Q: What does SOGGA give for PtSbSe (001) (P213, cubic) (t_film = 12.7 Å) (remark: doubtful: it includes the strain energy of another functional's geometry)?
A: The surface energy is 0.60 J/m2.

Task: estimate the MEAM (force field) result for Cu4Pt (001) (I4/m, tetragonal) (t_film = 5.5 Å).
Answer: surface energy 1.59 J/m2

Q: What does DFT (LDA) give for AgAlSr2 (010) (P21/m, monoclinic) (t_film = 11.6 Å) (remark: doubtful: it includes the strain energy of another functional's geometry)?
A: The surface energy is 0.68 J/m2.

Q: What does LDA (VWN) give for anti-CdCl2-type Cs2O (11-20) (t_film = 12.4 Å) (remark: doubtful: it includes the strain energy of another functional's geometry)?
A: The surface energy is 0.27 J/m2.

Q: What does DFT (LDA) give for HfMgN2 (10-10) (R-3m, rhombohedral) (t_film = 5.5 Å) (remark: doubtful: it includes the strain energy of another functional's geometry)?
A: The surface energy is 3.72 J/m2.

Task: estimate the r²SCAN+rVV10 result for tetragonal antiperovskite AsCr3N (100) (t_film = 10.5 Å) (remark: doubtful: the cells may be in different spin or electronic states, so their differences needn't come from the stated change).
Answer: surface energy 1.12 J/m2

Task: estimate the DFT-PBEsol result for the (100) surface of In3Al2P4As (Imm2) (8.1 Å film).
Answer: surface energy 0.75 J/m2

Q: What does MACE-MPA-0 (machine-learned potential) give for Ag2AsNaO4 (100) (I-42m, tetragonal) (t_film = 7.4 Å)?
A: The surface energy is 0.67 J/m2.

Q: What does r²SCAN+D3(BJ)-ATM give for the (10-11) surface of La2Pd6Sn (P-3m1) (15.4 Å film)?
A: The surface energy is 1.36 J/m2.

Q: What does SCAN+rVV10 give for the (11-20) surface of AlSnS2 (R-3m) (3.5 Å film) (remark: doubtful: it includes the strain energy of another functional's geometry)?
A: The surface energy is 0.38 J/m2.

Q: What does DFT (LDA) give for Ag4Cu (101) (I4/m, tetragonal) (t_film = 10.0 Å) (remark: doubtful: it includes the strain energy of another functional's geometry)?
A: The surface energy is 1.49 J/m2.

Q: What does LDA (VWN) give for As2Ta (101) (I4/mmm, tetragonal) (t_film = 9.5 Å) (remark: doubtful: it includes the strain energy of another functional's geometry)?
A: The surface energy is 1.02 J/m2.

Task: estimate the PET-OMat-S (machine-learned potential) result for PTe2Y3 (10-10) (P-3m1, trigonal) (t_film = 14.3 Å).
Answer: surface energy 0.87 J/m2

Q: What does DFT-r2SCAN give for O4SeSr (001) (I41/a, tetragonal) (t_film = 9.1 Å)?
A: The surface energy is 0.48 J/m2.

Q: What does PET-MAD-S 1.6 (machine-learned potential) give for FPRuSr (101) (P4/nmm, tetragonal) (t_film = 14.5 Å)?
A: The surface energy is 1.18 J/m2.

Q: What does HSEsol give for CdSeTe2Zn2 (100) (I-4m2, tetragonal) (t_film = 8.6 Å) (remark: doubtful: it includes the strain energy of another functional's geometry)?
A: The surface energy is 0.30 J/m2.

Q: What does DFT-PBEsol give for OsSbTe (110) (P21/c, monoclinic) (t_film = 8.9 Å)?
A: The surface energy is 1.64 J/m2.

Q: What does DFT-HSE06 give for RhRu5 (010) (Cm, monoclinic) (t_film = 6.7 Å) (remark: doubtful: it includes the strain energy of another functional's geometry)?
A: The surface energy is 3.57 J/m2.

Task: estimate the DFT-PBEsol result for the (010) surface of La5RuSn2 (Pbam) (6.2 Å film).
Answer: surface energy 0.90 J/m2

Q: What does vdW-DF-cx give for the (100) surface of FePtNi (C2) (8.5 Å film) (remark: doubtful: it includes the strain energy of another functional's geometry)?
A: The surface energy is 2.45 J/m2.

Q: What does DFT-HSE06 give for Au4PtY5 (101) (P4/mmm, tetragonal) (t_film = 13.9 Å) (remark: doubtful: it includes the strain energy of another functional's geometry)?
A: The surface energy is 1.25 J/m2.

Q: What does SevenNet-l3i5 (machine-learned potential) give for BeCd2O3 (110) (Cmc21, orthorhombic) (t_film = 15.0 Å)?
A: The surface energy is 1.64 J/m2.

Task: estimate the DFT-r2SCAN result for GaIn3N4 (11-20) (R-3m, rhombohedral) (t_film = 4.8 Å).
Answer: surface energy 1.89 J/m2

Q: What does DFT-PBEsol give for CaLa4Zn5 (110) (P4/mmm, tetragonal) (t_film = 7.8 Å)?
A: The surface energy is 0.87 J/m2.

Q: What does DFT (LDA) give for AuIn4Ni2 (10-11) (R-3m, rhombohedral) (t_film = 7.2 Å) (remark: doubtful: it includes the strain energy of another functional's geometry)?
A: The surface energy is 1.14 J/m2.

Task: estimate the DFT-PBEsol result for the (110) surface of V2WRh (P4/mmm) (8.6 Å film).
Answer: surface energy 2.78 J/m2

Q: What does DFT-HSE06 give for the (100) surface of V2Ni3 (Cmcm) (6.3 Å film) (remark: doubtful: it includes the strain energy of another functional's geometry)?
A: The surface energy is 2.12 J/m2.

Q: What does r²SCAN+SOC give for the (010) surface of Pd6ZnIn5 (C2/m) (6.8 Å film) (remark: doubtful: it includes the strain energy of another functional's geometry)?
A: The surface energy is 0.84 J/m2.

Task: estimate the PET-OMat-S (machine-learned potential) result for the (100) surface of CrP2 (C2/m) (7.1 Å film).
Answer: surface energy 1.31 J/m2

Q: What does vdW-DF3-opt2 give for CuHfZn (10-10) (P-62m, hexagonal) (t_film = 17.5 Å) (remark: doubtful: it includes the strain energy of another functional's geometry)?
A: The surface energy is 2.37 J/m2.

Task: estimate the PET-OMAD-S (machine-learned potential) result for Ag2CuInSe4 (100) (I-42m, tetragonal) (t_film = 14.2 Å).
Answer: surface energy 0.35 J/m2

Q: What does r²SCAN+rVV10 give for AsGa2P (0001) (R-3m, rhombohedral) (t_film = 13.0 Å) (remark: doubtful: it includes the strain energy of another functional's geometry)?
A: The surface energy is 1.64 J/m2.